DFT results

r²SCAN run on Zn5CaO6 (space group C222) finished: min. optical phonon freq. at Γ (imag. as negative) = 111.5 cm⁻¹, lattice thermal conductivity at 300 K, averaged over x, y and z = 17.75 W/(m K), lattice thermal conductivity (κ_xx + κ_yy + κ_zz)/3 at 300 K with one isotope per element = 18.69 W/(m K)
LDA run on BiSAt (space group P2_1/m), uniaxial [100] strain of +1.5% finished: min. optical phonon freq. at Γ (imag. as negative) = 35.78 cm⁻¹
SevenNet-l3i5 (machine-learned potential) run on ZnAu2Sr (space group R-3m), cell parameters taken from SrRh2Zn finished: min. optical phonon freq. at Γ (imag. as negative) = 45.27 cm⁻¹
r²SCAN+D3(BJ) run on MgTe (space group R-3m), uniaxial [11-20] strain of -1% finished: min. optical phonon freq. at Γ (imag. as negative) = 63.57 cm⁻¹